Computed values

Task: estimate the HSE06 result for Pb3Sn3S4TeSe (space group Cm) (remark: doubtful: it includes the strain energy of another functional's geometry).
Answer: ΔE_mix vs. P3m1 Pb3Sn3S4Se2 and P3m1 Pb3Sn3S4Te2 3.754 meV per atom